DFT results

Task: estimate the r²SCAN with independent particles and HSE06's gap, at 589 nm result for Ga8GeO14 (space group Pmc2_1, no. 26).
Answer: optical birefringence at λ = 589 nm (provided ħω is below the direct bandgap) 0.022 and n at 589 nm (for ħω < direct Eg) 1.78

Task: estimate the r²SCAN+U with independent particles and r²SCAN+U's gap, at 589 nm result for Gd2MoO6 (space group C2/c).
Answer: optical birefringence at λ = 589 nm (provided ħω is below the direct bandgap) 0.133 and n at 589 nm (for ħω < direct Eg) 2.37

Task: estimate the r²SCAN with independent particles and HSE06's gap, at 589 nm result for brookite TiO2 (space group Pbca, no. 61).
Answer: optical birefringence at λ = 589 nm (provided ħω is below the direct bandgap) 0.091 and n at 589 nm (for ħω < direct Eg) 2.46

Task: estimate the r²SCAN with independent particles and HSE06's gap, at 589 nm result for CuC2N3 (space group Cmcm, no. 63).
Answer: optical birefringence at λ = 589 nm (provided ħω is below the direct bandgap) 0.996 and n at 589 nm (for ħω < direct Eg) 2.11

Q: What does r²SCAN with independent particles and HSE06's gap, at 589 nm give for BiOF (space group Pbcm)?
A: The optical birefringence at λ = 589 nm (provided ħω is below the direct bandgap) is 0.101 and the n at 589 nm (for ħω < direct Eg) is 2.17.

Q: What does r²SCAN with independent particles and HSE06's gap, at 589 nm give for ordered Ga1.5Al0.5O3 (space group P-1, no. 2)?
A: The optical birefringence at λ = 589 nm (provided ħω is below the direct bandgap) is 0.016 and the n at 589 nm (for ħω < direct Eg) is 1.84.

Q: What does r²SCAN with independent particles and HSE06's gap, at 589 nm give for Al2Os (space group I4/mmm, no. 139)?
A: The optical birefringence at λ = 589 nm (provided ħω is below the direct bandgap) is 0.162 and the n at 589 nm (for ħω < direct Eg) is 4.10.

Task: estimate the r²SCAN with independent particles and HSE06's gap, at 589 nm result for Sc2Ba2O5 (space group Pbam, no. 55).
Answer: optical birefringence at λ = 589 nm (provided ħω is below the direct bandgap) 0.021 and n at 589 nm (for ħω < direct Eg) 2.01

Task: estimate the r²SCAN+rVV10 with independent particles and HSE06's gap, at 589 nm result for ordered Mg0.5Hg0.25Zn0.25S (space group I-42m, no. 121).
Answer: optical birefringence at λ = 589 nm (provided ħω is below the direct bandgap) 0.059 and n at 589 nm (for ħω < direct Eg) 2.36

Task: estimate the r²SCAN with independent particles and HSE06's gap, at 589 nm result for Sn2CaO3 (space group Pnma, no. 62).
Answer: optical birefringence at λ = 589 nm (provided ħω is below the direct bandgap) 0.137 and n at 589 nm (for ħω < direct Eg) 2.43

Task: estimate the r²SCAN with independent particles and G0W0's gap, at 589 nm result for NaSi2N3 (space group Cmc2_1, no. 36).
Answer: optical birefringence at λ = 589 nm (provided ħω is below the direct bandgap) 0.051 and n at 589 nm (for ħω < direct Eg) 1.90

Q: What does r²SCAN with independent particles and HSE06's gap, at 589 nm give for ordered Mg0.5Zn0.5O (space group P3m1, no. 156)?
A: The optical birefringence at λ = 589 nm (provided ħω is below the direct bandgap) is 0.002 and the n at 589 nm (for ħω < direct Eg) is 1.81.

Q: What does r²SCAN with independent particles and HSE06's gap, at 589 nm give for BeZnTe2 (space group I-42d, no. 122)?
A: The optical birefringence at λ = 589 nm (provided ħω is below the direct bandgap) is 0.042 and the n at 589 nm (for ħω < direct Eg) is 2.88.

Task: estimate the r²SCAN with independent particles and HSE06's gap, at 589 nm result for ScP3O9 (space group Cc, no. 9).
Answer: optical birefringence at λ = 589 nm (provided ħω is below the direct bandgap) 0.017 and n at 589 nm (for ħω < direct Eg) 1.60

Q: What does r²SCAN with independent particles and HSE06's gap, at 589 nm give for MoTaCa2O6 (space group P2_1/m, no. 11)?
A: The optical birefringence at λ = 589 nm (provided ħω is below the direct bandgap) is 0.223 and the n at 589 nm (for ħω < direct Eg) is 2.97.

Task: estimate the r²SCAN with independent particles and HSE06's gap, at 589 nm result for scheelite HfGeO4.
Answer: optical birefringence at λ = 589 nm (provided ħω is below the direct bandgap) 0.051 and n at 589 nm (for ħω < direct Eg) 2.03